## GeO4Si (Cmmm), (100) in-plane biaxial strain of +1%
rigid-ion Morse (force field) results
volume: 9.0 Å³ per atom

## Fe (I4/mmm), (001) in-plane biaxial strain of +0.8%
DFT (PBE) results
magnetic moment: 0.00 μB per atom
observed: Fe (bct, I4/mmm): saturation moment per atom = 2.2 μB (40 K, 0.8 nm film on MgO(001), Au capped, polarised neutron reflection)

## Fe2Mn (C2/m)
rSCAN results
remark: doubtful: it includes the strain energy of another functional's geometry
formation energy: 0.29 eV per atom

## C2SiW (P3m1)
PET-OMat-S (machine-learned potential) results
formation energy: 0.21 eV per atom